Computed values

An O atom (bonded to 1 Ga and 2 Zn; 3.33 Å from the defect) at an O vacancy (charge 0; the missing O was bonded to 4 Zn; nearest metals Zn at 1.6 Å, Zn at 1.9 Å, Zn at 1.9 Å, Zn at 3.0 Å and In at 3.6 Å) in amorphous In-Ga-Zn-O (In:Ga:Zn = 1:1:4) was studied in HSE06 on r2SCAN geometries (remark: such values missed their lab check; a learned potential made the glass), where its quadrupole coupling C_Q of ¹⁷O equals 4.63 MHz.